Computed values

[r²SCAN+rVV10] R-3m Bi(0001) on R-3c LaAlO3(01-12): shortest film–substrate distance = 2.33 Å
[r²SCAN+rVV10] Ta3N5(001) with a PdCoO2(0001) overlayer: shortest film–substrate distance = 2.02 Å, potential step due to the interface dipole = 0.64 eV
[r²SCAN+rVV10] CuAlTe2(110) with a Ni3Si(110) overlayer: shortest film–substrate distance = 2.34 Å, potential step due to the interface dipole = -0.05 eV
[r²SCAN+rVV10] P63/mmc Sm(0001) on P-31m SrSb2O6(11-20): shortest film–substrate distance = 2.15 Å, potential step due to the interface dipole = -1.07 eV